Computed values

Calculations on a sheet of InS with HSE06 yield an electron affinity of 4.3 eV.